Computed values

dissociative electron attachment to gas-phase GeH2Br yielding H⁻ and GeHBr by ωB97M-V//ωB97X-D3(BJ) (remark: not checked against measurements) -> E_th (thermochemical, 0 K) 1.10 eV
SiBr(CH3)3* dissociation to Si(CH3)3* + Br* at the (110) surface of molybdenum by r2SCAN+rVV10//rev-vdW-DF2 (remark: the same calculation in rev-vdW-DF2 missed its lab check) -> activation energy from the adsorbed reactant 0.27 eV, apparent activation barrier, referenced to the gas-phase reactant -0.67 eV